Calculated properties

formula; symmetry; method; net magnetization [μB/atom]
GaNbMoO7; Cc; r2SCAN+rVV10; 0.00
trigonal ZrBe2C2; P-3m1, no. 164; r²SCAN; 0.00
InAlSnO4; P21/c; r2SCAN+rVV10; 0.00
orthorhombic Ti3PtP2; Pmma, no. 51; r2SCAN+rVV10; 0.00
rhombohedral YReFe2B2; R-3m, no. 166; r²SCAN; 0.75
monoclinic Ga2TiO2; P21, no. 4; r²SCAN; 0.00
monoclinic Sc2Ti3Sb2S12; C2/m, no. 12; HSE06+D3; 0.00
monoclinic (NO2)Cu2F5; C2/c, no. 15; r2SCAN+rVV10; 0.00